* bare m-HfO2(-111) surface, surface O atom (bonded to 2 Hf, and to Si of the adsorbate; 0.1 Å above the adsorbate-free surface's top heavy atom) beside reacted SiI4 (split into I3Si (on Hf and O) and I (on Hf)), surface coverage 0.76 nm⁻²: r2SCAN ΔSCF on r2SCAN+rVV10 geometries (remark: its lab check passed, but had no case like this; other products may be lower) O 1s binding energy (referenced to the vacuum level of the adsorbate-free surface, calibrated to one measured line) 536.79 eV, O 1s core-level shift with respect to the substrate line 1.31 eV, initial-state contribution to the O 1s core-level shift relative to the substrate peak 0.86 eV, ΔBE_final(O 1s) vs. substrate peak 0.45 eV
* hydroxylated α-cristobalite SiO2(101) (single silanols, 4.9 OH/nm²), surface O atom (bonded to H and Si, and to Ga of the adsorbate; donating an H bond to O; 0.1 Å below the adsorbate-free surface's top heavy atom) beside intact adsorbed GaI3, surface coverage 0.61 nm⁻²: HSE06 ΔSCF on r2SCAN+rVV10 geometries (remark: its lab check passed, but had no case like this) O 1s binding energy (referenced to the vacuum level of the adsorbate-free surface, calibrated to one measured line) 539.28 eV, O 1s core-level shift with respect to the substrate line 1.33 eV
* hydroxylated α-Al2O3(0001), with 15.3 bridging OH per nm², O atom (in C5CrO5; bonded to C; 5.4 Å above the adsorbate-free surface's top heavy atom) of the adsorbed product of the step Cr(CO)6 → Cr(CO)5* + CO, coverage 0.73 per nm²: r2SCAN ΔSCF on r2SCAN+rVV10 geometries (remark: its lab check passed, but had no case like this; the product may have lower forms) O 1s binding energy (referenced to the vacuum level of the adsorbate-free surface, calibrated to one measured line) 537.36 eV, O 1s core-level shift with respect to the substrate line 3.12 eV, initial-state contribution to the O 1s core-level shift relative to the substrate peak 3.04 eV, ΔBE_final(O 1s) vs. substrate peak 0.08 eV